Computed values

| Crystal | Space group | Functional | Result |
|---|---|---|---|
| Pt2Ge3 | R-3c | DFT-r2SCAN | plasma frequency 3.17 eV; √⟨v_F²⟩ 5.28 ×10⁵ m/s; product of electrical resistivity ρ and carrier mean free path λ 28.4 ×10⁻¹⁶ Ω m²; minimum unscreened plasma frequency 2.84 eV; maximum Drude plasma frequency 3.32 eV; best-axis ρλ 26.7 ×10⁻¹⁶ Ω m² |
| Sn2AuAgSc2 | Pm | DFT-r2SCAN | plasma frequency 0.47 eV; √⟨v_F²⟩ 1.99 ×10⁵ m/s; product of electrical resistivity ρ and carrier mean free path λ 473 ×10⁻¹⁶ Ω m²; minimum unscreened plasma frequency 0.45 eV; maximum Drude plasma frequency 0.52 eV; best-axis ρλ 420 ×10⁻¹⁶ Ω m² |
| Bi4GaPd15 | P4/mmm | DFT-r2SCAN | plasma frequency 3.18 eV; √⟨v_F²⟩ 3.21 ×10⁵ m/s; product of electrical resistivity ρ and carrier mean free path λ 18.2 ×10⁻¹⁶ Ω m²; minimum unscreened plasma frequency 2.40 eV; maximum Drude plasma frequency 3.51 eV; best-axis ρλ 14.9 ×10⁻¹⁶ Ω m² |
| NdTe2Se | Cmcm | r²SCAN+rVV10 | plasma frequency 6.46 eV; √⟨v_F²⟩ 16.9 ×10⁵ m/s; product of electrical resistivity ρ and carrier mean free path λ 20.0 ×10⁻¹⁶ Ω m²; minimum unscreened plasma frequency 0.37 eV; maximum Drude plasma frequency 8.04 eV; best-axis ρλ 12.9 ×10⁻¹⁶ Ω m² |
| IrNiMo | Imm2 | DFT-r2SCAN | plasma frequency 5.65 eV; √⟨v_F²⟩ 4.86 ×10⁵ m/s; product of electrical resistivity ρ and carrier mean free path λ 7.89 ×10⁻¹⁶ Ω m²; minimum unscreened plasma frequency 3.74 eV; maximum Drude plasma frequency 7.40 eV; best-axis ρλ 4.66 ×10⁻¹⁶ Ω m² |
| RhLaCa2 | Cmcm | DFT-r2SCAN | plasma frequency 1.79 eV; √⟨v_F²⟩ 2.92 ×10⁵ m/s; product of electrical resistivity ρ and carrier mean free path λ 47.7 ×10⁻¹⁶ Ω m²; minimum unscreened plasma frequency 1.64 eV; maximum Drude plasma frequency 1.89 eV; best-axis ρλ 41.4 ×10⁻¹⁶ Ω m² |
| SnPt6La2B | R-3m | DFT-r2SCAN | plasma frequency 3.21 eV; √⟨v_F²⟩ 3.85 ×10⁵ m/s; product of electrical resistivity ρ and carrier mean free path λ 21.0 ×10⁻¹⁶ Ω m²; minimum unscreened plasma frequency 3.01 eV; maximum Drude plasma frequency 3.58 eV; best-axis ρλ 15.5 ×10⁻¹⁶ Ω m² |
| Ba2Zn2Bi3 | Cmcm | r²SCAN+rVV10 | plasma frequency 3.08 eV; √⟨v_F²⟩ 7.03 ×10⁵ m/s; product of electrical resistivity ρ and carrier mean free path λ 40.5 ×10⁻¹⁶ Ω m²; minimum unscreened plasma frequency 0.73 eV; maximum Drude plasma frequency 3.81 eV; best-axis ρλ 25.8 ×10⁻¹⁶ Ω m² |
| PbCo6Y12 | Im-3 | DFT-r2SCAN | plasma frequency 0.93 eV; √⟨v_F²⟩ 1.28 ×10⁵ m/s; product of electrical resistivity ρ and carrier mean free path λ 81.3 ×10⁻¹⁶ Ω m²; spin polarization of the current 35 % |
| Pt2MnGe | Cmcm | DFT-r2SCAN | plasma frequency 4.60 eV; √⟨v_F²⟩ 7.17 ×10⁵ m/s; product of electrical resistivity ρ and carrier mean free path λ 17.9 ×10⁻¹⁶ Ω m²; minimum unscreened plasma frequency 3.57 eV; maximum Drude plasma frequency 5.64 eV; best-axis ρλ 11.8 ×10⁻¹⁶ Ω m² |
| Ti4CO | I4_1md | DFT-r2SCAN | plasma frequency 2.70 eV; √⟨v_F²⟩ 3.15 ×10⁵ m/s; product of electrical resistivity ρ and carrier mean free path λ 22.7 ×10⁻¹⁶ Ω m²; minimum unscreened plasma frequency 2.28 eV; maximum Drude plasma frequency 3.39 eV; best-axis ρλ 14.0 ×10⁻¹⁶ Ω m² |
| NdZnTl | P63/mmc | DFT-r2SCAN | plasma frequency 3.12 eV; √⟨v_F²⟩ 4.49 ×10⁵ m/s; product of electrical resistivity ρ and carrier mean free path λ 28.5 ×10⁻¹⁶ Ω m²; minimum unscreened plasma frequency 1.95 eV; maximum Drude plasma frequency 3.57 eV; best-axis ρλ 23.3 ×10⁻¹⁶ Ω m² |
| Cu6Ga | R-3 | DFT-r2SCAN | plasma frequency 8.00 eV; √⟨v_F²⟩ 9.75 ×10⁵ m/s; product of electrical resistivity ρ and carrier mean free path λ 7.84 ×10⁻¹⁶ Ω m²; minimum unscreened plasma frequency 7.95 eV; maximum Drude plasma frequency 8.08 eV; best-axis ρλ 7.24 ×10⁻¹⁶ Ω m² |
| SrCu3Ga2 | P6/mmm | DFT-r2SCAN | plasma frequency 5.36 eV; √⟨v_F²⟩ 6.26 ×10⁵ m/s; product of electrical resistivity ρ and carrier mean free path λ 12.8 ×10⁻¹⁶ Ω m²; minimum unscreened plasma frequency 4.49 eV; maximum Drude plasma frequency 6.77 eV; best-axis ρλ 9.87 ×10⁻¹⁶ Ω m² |
| GaZn2MgSr | I4mm | DFT-r2SCAN | plasma frequency 5.42 eV; √⟨v_F²⟩ 7.35 ×10⁵ m/s; product of electrical resistivity ρ and carrier mean free path λ 13.1 ×10⁻¹⁶ Ω m²; minimum unscreened plasma frequency 5.38 eV; maximum Drude plasma frequency 5.51 eV; best-axis ρλ 12.7 ×10⁻¹⁶ Ω m² |
| Pd3Sr3Si2 | Pnma | DFT-r2SCAN | plasma frequency 1.92 eV; √⟨v_F²⟩ 2.91 ×10⁵ m/s; product of electrical resistivity ρ and carrier mean free path λ 41.9 ×10⁻¹⁶ Ω m²; minimum unscreened plasma frequency 1.75 eV; maximum Drude plasma frequency 2.01 eV; best-axis ρλ 37.9 ×10⁻¹⁶ Ω m² |
| La5Mg4Sn | P4/mmm | DFT-r2SCAN | plasma frequency 2.29 eV; √⟨v_F²⟩ 2.85 ×10⁵ m/s; product of electrical resistivity ρ and carrier mean free path λ 30.0 ×10⁻¹⁶ Ω m²; minimum unscreened plasma frequency 0.96 eV; maximum Drude plasma frequency 2.71 eV; best-axis ρλ 21.5 ×10⁻¹⁶ Ω m² |
| MnCuI4 | I-4 | r²SCAN+U+rVV10 | plasma frequency 1.51 eV; √⟨v_F²⟩ 2.08 ×10⁵ m/s; product of electrical resistivity ρ and carrier mean free path λ 53.8 ×10⁻¹⁶ Ω m²; minimum unscreened plasma frequency 1.39 eV; maximum Drude plasma frequency 1.73 eV; best-axis ρλ 44.4 ×10⁻¹⁶ Ω m² |
| NiSiAsP2 | Cm | DFT-r2SCAN | plasma frequency 4.24 eV; √⟨v_F²⟩ 6.05 ×10⁵ m/s; product of electrical resistivity ρ and carrier mean free path λ 17.7 ×10⁻¹⁶ Ω m²; minimum unscreened plasma frequency 3.84 eV; maximum Drude plasma frequency 4.88 eV; best-axis ρλ 13.5 ×10⁻¹⁶ Ω m² |
| Ag5ZnSb | P4/mmm | DFT-r2SCAN | plasma frequency 6.91 eV; √⟨v_F²⟩ 10.0 ×10⁵ m/s; product of electrical resistivity ρ and carrier mean free path λ 10.7 ×10⁻¹⁶ Ω m²; minimum unscreened plasma frequency 6.74 eV; maximum Drude plasma frequency 7.26 eV; best-axis ρλ 10.2 ×10⁻¹⁶ Ω m² |
| Ru2Ca2Ge2C | C2/m | DFT-r2SCAN | plasma frequency 3.46 eV; √⟨v_F²⟩ 4.85 ×10⁵ m/s; product of electrical resistivity ρ and carrier mean free path λ 21.6 ×10⁻¹⁶ Ω m²; minimum unscreened plasma frequency 1.89 eV; maximum Drude plasma frequency 4.16 eV; best-axis ρλ 14.7 ×10⁻¹⁶ Ω m² |
| RuMgGe | P4/nmm | DFT-r2SCAN | plasma frequency 2.90 eV; √⟨v_F²⟩ 4.29 ×10⁵ m/s; product of electrical resistivity ρ and carrier mean free path λ 26.2 ×10⁻¹⁶ Ω m²; minimum unscreened plasma frequency 1.23 eV; maximum Drude plasma frequency 3.45 eV; best-axis ρλ 18.7 ×10⁻¹⁶ Ω m² |
| SnZnAg5 | P4/mmm | DFT-r2SCAN | plasma frequency 7.42 eV; √⟨v_F²⟩ 11.0 ×10⁵ m/s; product of electrical resistivity ρ and carrier mean free path λ 10.1 ×10⁻¹⁶ Ω m²; minimum unscreened plasma frequency 6.77 eV; maximum Drude plasma frequency 7.73 eV; best-axis ρλ 9.28 ×10⁻¹⁶ Ω m² |
| MnY2C2 | Pnma | DFT-r2SCAN | plasma frequency 2.68 eV; √⟨v_F²⟩ 4.24 ×10⁵ m/s; product of electrical resistivity ρ and carrier mean free path λ 29.7 ×10⁻¹⁶ Ω m²; minimum unscreened plasma frequency 1.25 eV; maximum Drude plasma frequency 3.27 eV; best-axis ρλ 20.0 ×10⁻¹⁶ Ω m² |
| Pt2TiSn | Cmcm | DFT-r2SCAN | plasma frequency 3.86 eV; √⟨v_F²⟩ 4.58 ×10⁵ m/s; product of electrical resistivity ρ and carrier mean free path λ 16.4 ×10⁻¹⁶ Ω m²; minimum unscreened plasma frequency 3.15 eV; maximum Drude plasma frequency 4.90 eV; best-axis ρλ 10.9 ×10⁻¹⁶ Ω m² |
| Ga2Ru3Ta | P4/mmm | DFT-r2SCAN | plasma frequency 4.61 eV; √⟨v_F²⟩ 6.41 ×10⁵ m/s; product of electrical resistivity ρ and carrier mean free path λ 15.4 ×10⁻¹⁶ Ω m²; minimum unscreened plasma frequency 4.06 eV; maximum Drude plasma frequency 4.86 eV; best-axis ρλ 14.7 ×10⁻¹⁶ Ω m² |
| ZnRh2Mn | P4/mmm | DFT-r2SCAN | plasma frequency 3.36 eV; √⟨v_F²⟩ 3.24 ×10⁵ m/s; product of electrical resistivity ρ and carrier mean free path λ 15.7 ×10⁻¹⁶ Ω m²; minimum unscreened plasma frequency 3.34 eV; maximum Drude plasma frequency 3.41 eV; best-axis ρλ 15.6 ×10⁻¹⁶ Ω m² |
| Pr4Bi3 | I-43d | r²SCAN+rVV10 | plasma frequency 1.46 eV; √⟨v_F²⟩ 1.72 ×10⁵ m/s; product of electrical resistivity ρ and carrier mean free path λ 45.7 ×10⁻¹⁶ Ω m²; spin polarization of the current 23 % |
| CuRhSc2 | Pmma | DFT-r2SCAN | plasma frequency 4.55 eV; √⟨v_F²⟩ 5.07 ×10⁵ m/s; product of electrical resistivity ρ and carrier mean free path λ 12.7 ×10⁻¹⁶ Ω m²; minimum unscreened plasma frequency 3.69 eV; maximum Drude plasma frequency 5.08 eV; best-axis ρλ 10.2 ×10⁻¹⁶ Ω m² |
| Co2CrGe | P4/mmm | DFT-r2SCAN | plasma frequency 3.30 eV; √⟨v_F²⟩ 4.03 ×10⁵ m/s; product of electrical resistivity ρ and carrier mean free path λ 19.3 ×10⁻¹⁶ Ω m²; minimum unscreened plasma frequency 2.80 eV; maximum Drude plasma frequency 3.52 eV; best-axis ρλ 17.1 ×10⁻¹⁶ Ω m² |
| Sc5Rh3 | P63/mcm | DFT-r2SCAN | plasma frequency 2.30 eV; √⟨v_F²⟩ 1.95 ×10⁵ m/s; product of electrical resistivity ρ and carrier mean free path λ 20.6 ×10⁻¹⁶ Ω m²; minimum unscreened plasma frequency 2.12 eV; maximum Drude plasma frequency 2.61 eV; best-axis ρλ 15.1 ×10⁻¹⁶ Ω m² |
| Al4RuY | Pmma | DFT-r2SCAN | plasma frequency 3.79 eV; √⟨v_F²⟩ 5.72 ×10⁵ m/s; product of electrical resistivity ρ and carrier mean free path λ 20.3 ×10⁻¹⁶ Ω m²; minimum unscreened plasma frequency 3.20 eV; maximum Drude plasma frequency 4.35 eV; best-axis ρλ 15.5 ×10⁻¹⁶ Ω m² |